According to PBEsol, a neutral As vacancy (5-fold site) in Zr2As3Se (P4mm) (24-atom cell) has a density of states within about 0.4 eV of the Fermi level of 0.341 states/eV per atom.

According to HSE06@PBE, a (111)-oriented surface of dipotassium sulfide (K2S) (Fm-3m) (12.5 Å thick film) has an ionization potential of 4.00 eV.

At the PBEsol+D3(BJ) level, Mg4Zn3HgSe2Te6 (Cm) (remark: doubtful: it includes the strain energy of another functional's geometry) shows a formation energy of -0.48 eV per atom.

At the RPBE+D3 level, a sheet of LiBiCl4 (C2/m) (1 layer) (remark: doubtful: it includes the strain energy of another functional's geometry) shows a formation energy of -1.28 eV per atom.